First-principles data

| Compound | Case | Functional | Remark | Fermi level relative to the conduction band minimum [eV] |
|---|---|---|---|---|
| tellurium-doped In₂O₃ (Ia-3) containing 9.5×10²⁰ cm⁻³ of substitutional Te_In (3.12% of that sublattice) | dopants: neutral and periodic, site neighbors: 6 O, lattice: undoped r2SCAN, site symmetry: 3, SOC: off | LAK on r2SCAN geometries | not checked against measurements; another form is close in energy, and other methods may prefer it | 0.864 |